Simulation summary

GGA-PBEsol gives the (101) surface of InGaTe2 in I4/mcm (10.4 Å film) a mean distance to the nearest neighbour of 2.736 Å, a distance between the film's outermost nuclei of 8.924 Å and a shortest distance between two atoms of 2.494 Å.

HSE06 predicts that the (001) InNiO₃ surface in Pnma (10.2 Å thin film) (remark: doubtful: it includes the strain energy of another functional's geometry) has a surface energy of 1.18 J/m².

HSE06 gives the (100) Cd₄HgSSe₄ surface in Imm2 (6.4 Å thin film) an electron affinity of 4.07 eV.

HSE06 gives MoN in P3m1 a density of states within about 0.4 eV of the Fermi level of 0.451 states/eV per atom.

PBEsol+DMFT gives the (100) YFeCrSi₂ surface in I4̄m2 (5.8 Å thin film) a largest lasting moment of a d shell in the paramagnet of 3.447 μB and a largest instantaneous moment of a d shell of 3.690 μB.

r2SCAN+SOC gives the (11-20) surface of Zr4C2SbS in P-6m2 (6.8 Å film) a work function of 3.58 eV.

EV93 predicts that ZnSe in C222 has a median energy of the optical transitions of 4.844 eV.

PET-OMat-S (machine-learned potential) gives V₅Cr₄Ni in P4/mmm a volume of 12.4 Å³ per atom.

r²SCAN gives a Bi substitutional on Zn (Bi(Zn)) (site 1 of 3) in MgCdZn₆S₈ in P4̄2m (1-in-12 replacement) a substitution energy of 3.64 eV.

vdW-DF-cx gives Nb2CrMn in P4/mmm a density of states within about 0.4 eV of the Fermi level of 0.733 states/eV per atom.

HSE06 gives the (101̄0) Mg₃Y₃CuZn₂ surface in P6̄2m (19.2 Å thin film) (remark: doubtful: it includes the strain energy of another functional's geometry) a surface energy of 1.30 J/m².

HSE06 predicts that SrTiF₆ in Fm3̄m (remark: doubtful) has a hole mass (harmonic mean over directions) of 6.694 m_e.

HSE06 predicts that NiTeS₂ in R3̄m (remark: doubtful: it includes the strain energy of another functional's geometry) has a formation energy of -0.07 eV per atom.

PBEsol+DMFT predicts that the (001) surface of Co2Pt2Cu3 in C2/m (11.9 Å film) has a largest lasting moment of a d shell in the paramagnet of 1.845 μB and a largest instantaneous moment of a d shell of 1.951 μB.

GGA-PBEsol predicts that neutral Cu on the Si site (Cu(Si)) in Sc₃Cu₄Si₂ in P6̄2m (27-site supercell, all Δμ = 0 relative to the elemental phases) has a formation energy of 1.87 eV.

r²SCAN gives a nanosheet of VCl₃ in R3̄ (number of layers: 2) an ionization potential of 6.53 eV.

HSE06 predicts that the neutral Ge self-interstitial (Geᵢ) in YMn₂Ge₂ in I4/mmm (supercell of 25 atoms) has a density of states within about 0.4 eV of the Fermi level of 0.315 states/eV per atom, a spin polarisation near the Fermi level of -38.44 %, a net spin moment of the cell of 37.91 μB and a largest spin moment on one atom of 4.028 μB.

BLYP gives a neutral Ta interstitial in TaRu3B in Pm-3m (40-atom cell) a density of states within about 0.4 eV of the Fermi level of 0.398 states/eV per atom.

AM05 gives a Bi substitutional on Sn (Bi(Sn)) in Sr₂SnO₄ in Cmce (1-in-4 replacement) a net spin moment of the cell of 1 μB and a largest spin moment on one atom of 0.162 μB.

r2SCAN-L gives a Bi substitutional on Te (Bi(Te)) in Pt₃TeSSe₄ in P3m1 (1-in-4 replacement) a density of states within about 0.4 eV of the Fermi level of 0.240 states/eV per atom.

HSEsol gives ZnVO₃ in Cmcm a largest spin moment on one atom of 0.786 μB.

GGA-PBEsol gives the (112̄0) Au₃Ag₂In surface in P6̄m2 (5.9 Å thin film) (remark: doubtful: the cells may differ in a second way, such as a distortion that only some of them made, so their differences needn't come from the stated change) a surface energy of 0.90 J/m².

r²SCAN gives PdAgSn₂ in P3̄m1 a formation energy of -0.21 eV per atom.

HSE06 predicts that an In substitutional on Al (In(Al)) in A15 V₃Al (1-in-8 replacement) has a density of states within about 0.4 eV of the Fermi level of 0.946 states/eV per atom.